DFT results

Calculations on wurtzite CdSe (P6₃mc) in which Ga replaces 6.25% of the Cd atoms, a dopant density of 1.1×10²¹ cm⁻³ (periodic impurity array (q = 0), undoped r2SCAN+rVV10 latt. params., w/o SOC) with r²SCAN (remark: not checked against measurements) yield a retained spectral weight (unfolded band, Fermi surface) of 55 %, a Ga character of the band at the Fermi surface of 24 % and a host band weight on the substitution site before doping (at the Fermi surface) of 2.9 %.

Calculations on ZnTe (F-43m) with 6.25% of the Te atoms replaced by Br (1.1×10²¹ cm⁻³) (periodic impurity array (q = 0), undoped r2SCAN+rVV10 latt. params., w/o SOC) with TASK on r2SCAN geometries (remark: not checked against measurements; the band is ill-defined at some k-points) yield a retained spectral weight (unfolded band, Fermi surface) of 64 %, a Br character of the band at the Fermi surface of 5.2 % and a host band weight on the substitution site before doping (at the Fermi surface) of 2.9 %.

Calculations on γ-polytype InSe (R3m) where P occupies 2% of the Se sites, dopant density 3.4 × 10²⁰ cm⁻³ (bulk layered, fixed cell of the undoped crystal (r2SCAN+rVV10), periodic neutral dopants, lower-half site (along z) with 3 In nearest neighbors, 3m site, SOC excluded) with TASK on r2SCAN+rVV10 geometries (remark: not checked against measurements; another form is close in energy, and other methods may prefer it) yield a retained spectral weight (unfolded band, Fermi surface) of 70 %, a P character of the band at the Fermi surface of 13 % and a host band weight on the substitution site before doping (at the Fermi surface) of 1.5 %.

With r²SCAN, we obtain for ZnO (hexagonal, P63mc) with 6.25% Bi occupancy on the Zn site (2.6×10²¹ cm⁻³) (periodic dopants in charge state q = 0, undoped lattice parameters from r2SCAN, w/o SOC) (remark: not checked against measurements) a retained spectral weight (unfolded band, Fermi surface) of 54 %, a Bi character of the band at the Fermi surface of 16 % and a host band weight on the substitution site before doping (at the Fermi surface) of 2.6 %.